HSE06-D3(BJ)//r2SCAN+rVV10 predicts that the reaction Zr* + 4 F* + 2 C2H6(g) → Zr vacancy + ZrF2(C2H5)2(g) + 2 HF(g) at a top Zr atom (originally bonded to 6 F; already out on the surface, 6.4 Å from its lattice site) on fluorinated monoclinic ZrO2(-111), with 18.0 F per nm² (in a rebuilt form of the surface, 1.33 nm² cell) (remark: r2SCAN+rVV10 missed its lab check on which materials etch; the surface has many rebuilt forms, and lower ones may exist; the surface is metastable, as it has a lower form) has an overall reaction energy per atom removed of 7.25 eV.